WNi2 in I4/mmm by DFT (PBEsol) (remark: doubtful: it includes the strain energy of another functional's geometry) -> energy of formation -0.03 eV/atom
KScZr2O6 in #121 by DFT (PBE) -> energy of formation -3.03 eV/atom
Ag3Cu2NiSn2 in #38 by DFT (PBEsol) -> energy of formation 0.02 eV/atom
PdNiSi4 in #166 by DFT (LDA) (remark: doubtful: it includes the strain energy of another functional's geometry) -> energy of formation -0.35 eV/atom
In3GaSe2S2 in R3m by PBE+D3(BJ) -> energy of formation -0.54 eV/atom
Na2SnBr3I3 in Fmm2 by DFT (r2SCAN) (remark: doubtful: it includes the strain energy of another functional's geometry) -> energy of formation -1.11 eV/atom
KBiS2 in #166 by DFT (PBE) -> energy of formation -0.80 eV/atom
AgLi3Se2 in #166 by DFT (PBEsol) -> energy of formation -0.72 eV/atom
PtSe in #131 by DFT (PBEsol) -> energy of formation -0.26 eV/atom
AlNbO4 in #65 by MACE-MPA-0 (machine-learned potential) -> energy of formation -2.86 eV/atom
ScAlO3 in #221 by DFT (r2SCAN) -> energy of formation -3.15 eV/atom
Ta3Mo3Ga2C4 in #156 by PET-OMat-S (machine-learned potential) -> energy of formation -0.39 eV/atom